Calculations on orthorhombic Ag3AsSe4 [Pmn21, orthorhombic] with HSE06 yield a theoretical energy band gap of 0.77 eV.
Calculations on a H_{i} center in orthorhombic Au3Pd4 [Immm, orthorhombic] with r²SCAN yield a H binding energy (one added atom) of 0.13 eV, a volume occupied by a single inserted H atom of 3.8 Å³ and a net cell magnetic moment change ΔM for one added H atom of 0.00 μ_B.
Calculations on rhombohedral InMg2O6Sb [R3, rhombohedral] with HSE06 yield a theoretical smallest direct band-gap energy E_g,dir of 4.17 eV and a theoretical band gap in the presence of spin-orbit coupling of 4.07 eV.
With r²SCAN, we obtain for La2AlGe [Amm2] a ΔE_f of -0.75 eV/atom.
Calculations on the (20-1) monoclinic In3PdSr2 surface [Cm, monoclinic] with RPBE yield a ΔE_C (RPBE) of 3.74 eV.
Calculations on the (20-21) hexagonal Pd2Pt3Sr surface [P6/mmm, hexagonal] with r²SCAN yield a surface energy of 1.52 J/m2.
Calculations on cubic MgNTi3 [Pm-3m, cubic] with r²SCAN yield a shear modulus of 86 GPa and a modulus of elasticity of 216 GPa.
Calculations on a v_{Tb}^{0} center in monoclinic GaPt6Tb2 [C2/m, monoclinic] with r²SCAN (remark: 4f moments left out) yield a total magnetic moment difference (cell with one vacancy minus perfect cell) of 0.00 μ_B.
With r2SCAN+rVV10, we obtain for the (001) tetragonal GeLaRh surface [P4/nmm, tetragonal] a surface energy of 0.59 J/m2.
With r²SCAN, we obtain for NaCd4As3 [R-3m] a ΔE_f of -0.31 eV/atom.
Calculations on Hf2SnN MAX phase [P63/mmc] (element: Sn) with r²SCAN yield a span of ¹¹⁹Sn chemical isomer shifts among the tin sites of 0.00 mm/s and a quadrupolar splitting (QS) of tin-119 of 1.94 mm/s.
Calculations on tetragonal AgAl2CuTe4 [I-4, tetragonal] with r2SCAN+rVV10 yield a mean atomic volume of 28.6 Å3/atom.
With HSEsol, we obtain for monoclinic CaAl2O4 (monocalcium aluminate) [P21/c, monoclinic] a theoretical energy band gap of 6.25 eV.
With r²SCAN, we obtain for the (11-20) hexagonal B2Co3Zr surface [P6/mmm, hexagonal] a surface energy of 2.85 J/m2.
Calculations on Ra3Er2O5I2 [I4/mmm] with r²SCAN (remark: 4f moments left out) yield a net magnetization of 0.00 Bohr magnetons per atom.
With r²SCAN, we obtain for Rb12O5F2 [C2/m] a ΔE_f of -1.39 eV/atom.